[transition-state theory on optB88-vdW//r2SCAN+rVV10] SiOCH, modeled as methylated amorphous SiO2 with 2.8 Si-CH3 and 1.4 OH per nm², reaction O-H* + Si(OH)(OtBu)3 → O-Si(OtBu)3* + H2O (Si(OH)(OtBu)3 = tris(tert-butoxy)(hydroxy)silane), at a gas pressure of 10 Pa, in a 1.45 nm² simulation cell (remark: r2SCAN+rVV10 missed its lab check on sticking probabilities; one patch of a glass that a learned potential made; the slab may have a lower form; with estimated vibrations): log10 of the site-normalized net reaction rate in s⁻¹ at 150 °C, with competing channels neglected = -7.4, log10 of the site-normalized net reaction rate in s⁻¹ at 250 °C, with competing channels neglected = -6.8, log10 of the site-normalized net reaction rate in s⁻¹ at 350 °C, with competing channels neglected = -6.3, log10 of the site-normalized net reaction rate in s⁻¹ at 450 °C, with competing channels neglected = -6.0
[transition-state theory on r2SCAN+rVV10] clean ruthenium (0001) surface, reaction CoCp2 → C10H9Co* + H* (by C-H scission; CoCp2 = bis(cyclopentadienyl)cobalt), at a gas pressure of 10 Pa, in a 1.01 nm² simulation cell (remark: this method missed its lab check on sticking probabilities; assumes that the H is carried off): log10 of the site-normalized net reaction rate in s⁻¹ at 150 °C, with competing channels neglected = 4.3, log10 of the site-normalized net reaction rate in s⁻¹ at 250 °C, with competing channels neglected = 4.2, log10 of the site-normalized net reaction rate in s⁻¹ at 350 °C, with competing channels neglected = 4.2, log10 of the site-normalized net reaction rate in s⁻¹ at 450 °C, with competing channels neglected = 4.2
[transition-state theory on r2SCAN+rVV10] clean tungsten (110) surface, reaction AlMe3 → AlMe2* + Me* (AlMe3 = trimethylaluminium), at a gas pressure of 10 Pa, in a 1.13 nm² simulation cell (remark: this method missed its lab check on sticking probabilities; an upper limit; no saddle was found; other bonds change too): log10 of the site-normalized net reaction rate in s⁻¹ at 150 °C, with competing channels neglected = 4.5, log10 of the site-normalized net reaction rate in s⁻¹ at 250 °C, with competing channels neglected = 4.4, log10 of the site-normalized net reaction rate in s⁻¹ at 350 °C, with competing channels neglected = 4.4, log10 of the site-normalized net reaction rate in s⁻¹ at 450 °C, with competing channels neglected = 4.4
[transition-state theory on rev-vdW-DF2//r2SCAN+rVV10] bare TiN(100), reaction [CH3O]* + Ru(EtCp)(dmpd) → dmpd* + [CH3O]Ru(EtCp) (Ru(EtCp)(dmpd) = (2,4-dimethylpentadienyl)(ethylcyclopentadienyl)ruthenium) at a full inhibitor layer of trimethoxy(propyl)silane (bound by Si(nPr)(OMe)3 → SiC5H13O2* + CH3O*; 1.7 per nm²), less one molecule per cell,, 1.78 nm² cell, gas at 10 Pa (remark: not checked against measurements; from a constrained structure, not a true saddle; its electronic state is in doubt; with estimated vibrations): log10 of the site-normalized net reaction rate in s⁻¹ at 150 °C, with competing channels neglected = -21.1, log10 of the site-normalized net reaction rate in s⁻¹ at 250 °C, with competing channels neglected = -16.9, log10 of the site-normalized net reaction rate in s⁻¹ at 350 °C, with competing channels neglected = -14.2
[transition-state theory on ωB97M-V//r2SCAN+rVV10] amorphous HfO2 with 6.7 OH/nm², reaction O-H* + HfCl4 → O-HfCl3* + HCl at a full inhibitor layer of acetylacetone (enol) (bound by Hacac + OH* → C5H7O2* + H2O; 3.3 per nm²), at a gas pressure of 10 Pa, in a 1.19 nm² simulation cell (remark: not checked against measurements; from a constrained structure, not a true saddle; one patch of a glass that a learned potential made; the top may be a constrained point on the way into the layer; with estimated vibrations): log10 of the site-normalized net reaction rate in s⁻¹ at 150 °C, with competing channels neglected = -0.5, log10 of the site-normalized net reaction rate in s⁻¹ at 250 °C, with competing channels neglected = -0.7, log10 of the site-normalized net reaction rate in s⁻¹ at 350 °C, with competing channels neglected = -0.9
[transition-state theory on HSE06-D3(BJ)//r2SCAN+rVV10] amorphous Si3N4 film surface with NH2 and NH site densities of 4.3 and 4.3 nm⁻², respectively, reaction N-H* + MoCp2H2 → N-MoH2(C5H5)* + CpH (MoCp2H2 = bis(cyclopentadienyl)dihydridomolybdenum) at a full inhibitor layer of acetylacetone (enol) (bound by Hacac + NH2* → C5H7O2* + NH3; 3.4 per nm²), at a gas pressure of 10 Pa, in a 1.16 nm² simulation cell (remark: not checked against measurements; a structure isn't fully relaxed; from a constrained structure, not a true saddle; its edge-sharing tetrahedra may be unusually reactive; one patch of a glass that a learned potential made; the final products' energy is unknown; the slab has a lower form; with estimated vibrations): log10 of the site-normalized net reaction rate in s⁻¹ at 150 °C, with competing channels neglected = -88.7, log10 of the site-normalized net reaction rate in s⁻¹ at 250 °C, with competing channels neglected = -72.1, log10 of the site-normalized net reaction rate in s⁻¹ at 350 °C, with competing channels neglected = -60.7
[transition-state theory on HSE06-D3(BJ)//r2SCAN+rVV10] amorphous Al2O3 with 7.2 OH/nm², reaction [C8H17S]* + MoCl5 → Cl* + [C8H17S]MoCl4 at a full inhibitor layer of 1-octanethiol (bound by OctSH + OH* → C8H17S* + H2O; 4.5 per nm²), at a gas pressure of 10 Pa, in a 1.11 nm² simulation cell (remark: not checked against measurements; from a constrained structure, not a true saddle; its electronic state is in doubt; one patch of a glass that a learned potential made; the separated products may be too high; the slab has a lower form; the top may be a constrained point on the way into the layer; with estimated vibrations): log10 of the site-normalized net reaction rate in s⁻¹ at 250 °C, with competing channels neglected = -1.8, log10 of the site-normalized net reaction rate in s⁻¹ at 400 °C, with competing channels neglected = -1.5, log10 of the site-normalized net reaction rate in s⁻¹ at 550 °C, with competing channels neglected = -1.3
[transition-state theory on ωB97M-V//r2SCAN+rVV10] amorphous Ta2O5 with 4.7 OH/nm², reaction [C5H7O2]* + HfCl4 → Cl* + [C5H7O2]HfCl3* at a full inhibitor layer of acetylacetone (enol) (bound by Hacac + OH* → C5H7O2* + H2O; 3.1 per nm²), less one molecule per cell,, at a gas pressure of 10 Pa, in a 1.27 nm² simulation cell (remark: not checked against measurements; a higher saddle may lie on the way; from a constrained structure, not a true saddle; one patch of a glass that a learned potential made; the product can fall back, so it assumes a further step that takes 1 s; the slab has a lower form; with estimated vibrations): log10 of the site-normalized net reaction rate in s⁻¹ at 150 °C, with competing channels neglected = -19.7, log10 of the site-normalized net reaction rate in s⁻¹ at 250 °C, with competing channels neglected = -15.9, log10 of the site-normalized net reaction rate in s⁻¹ at 350 °C, with competing channels neglected = -13.3
[transition-state theory on optB88-vdW//r2SCAN+rVV10] clean molybdenum (110) surface, reaction [C5H14NSi]* + SiH2(NEt2)2 → NEt2* + [C5H14NSi]SiH2(NEt2)* (SiH2(NEt2)2 = bis(diethylamino)silane) at a full inhibitor layer of (dimethylamino)trimethylsilane (bound by SiMe3(NMe2) → SiC5H14N* + ½ H2; 2.0 per nm²), at a gas pressure of 10 Pa, in a 1.54 nm² simulation cell (remark: not checked against measurements; from a constrained structure, not a true saddle; the final products' energy is unknown; with estimated vibrations): log10 of the site-normalized net reaction rate in s⁻¹ at 150 °C, with competing channels neglected = -35.8, log10 of the site-normalized net reaction rate in s⁻¹ at 250 °C, with competing channels neglected = -29.6, log10 of the site-normalized net reaction rate in s⁻¹ at 350 °C, with competing channels neglected = -25.4
[transition-state theory on optB88-vdW//r2SCAN+rVV10] clean copper (111) surface, reaction AlMe2(OiPr) → C5H12AlO* + H* (by C-H scission; AlMe2(OiPr) = isopropoxodimethylaluminium) at a full inhibitor layer of acetylacetone (enol) (bound by Hacac → C5H7O2* + ½ H2; 2.7 per nm²), at a gas pressure of 10 Pa, in a 1.48 nm² simulation cell (remark: not checked against measurements; the inhibitors move aside, over an unknown barrier; with estimated vibrations): log10 of the site-normalized net reaction rate in s⁻¹ at 150 °C, with competing channels neglected = -13.4, log10 of the site-normalized net reaction rate in s⁻¹ at 250 °C, with competing channels neglected = -8.6, log10 of the site-normalized net reaction rate in s⁻¹ at 350 °C, with competing channels neglected = -7.2